DFT-HSE06 gives SrPbScBiO6 (R3) (remark: doubtful: the cell and its end members may not have kept one structure) a formation energy referenced to the R-3 phases of Sr<sub>2</sub>ScBiO<sub>6</sub> and Pb<sub>2</sub>ScBiO<sub>6</sub> of -3.323 meV/atom.